DFT results

| Compound | Theory | Remark | Result |
|---|---|---|---|
| cubic antiperovskite K₃OI(110) on top of tetragonal CuAlS₂(110) | r2SCAN+rVV10 | - | work of separation per unit area 0.327 J m⁻²; minimum distance across the interface d_min 3.22 Å; interfacial dipole -2.27 eV |
| cubic ErSb(100) on top of tetragonal InGaAs₂(100) [zincblende (110)] | r2SCAN+rVV10 | this method failed a lab check: work of separation | work of separation per unit area 0.588 J m⁻² |
| α-Th(111) on top of chalcopyrite MgGeAs₂(100) | r2SCAN+rVV10 | this method failed a lab check: work of separation | work of separation per unit area 2.34 J m⁻² |
| cubic MgSe(100) on top of rhombohedral Sb₂Te₃(0001) | r2SCAN+rVV10 | - | work of separation per unit area 0.316 J m⁻²; minimum distance across the interface d_min 3.40 Å; interfacial dipole 0.0269 eV |
| R3c BiAlO3(11-20) on Pnma Sb2S3(100) | r2SCAN+rVV10 | - | work of separation per unit area 0.738 J m⁻²; minimum distance across the interface d_min 2.01 Å; interfacial dipole 0.0864 eV |
| Pmmn Ag3Sn(100) on P63/mmc Cd(0001) | r2SCAN+rVV10 | - | work of separation per unit area 1.30 J m⁻²; minimum distance across the interface d_min 2.99 Å; ΔΦ (Ag₃Sn relative to Cd) 0.799 eV |
| F-43m GaP(110) on I4/mmm Bi2O2Te(101) | r2SCAN+rVV10 | - | work of separation per unit area 0.462 J m⁻²; minimum distance across the interface d_min 1.87 Å; interfacial dipole 1.14 eV |
| cubic VN(100) on top of cubic Co₂MnGa(100) | r2SCAN+rVV10 | - | work of separation per unit area 5.00 J m⁻²; minimum distance across the interface d_min 1.88 Å; ΔΦ (VN relative to Co₂MnGa) -0.507 eV |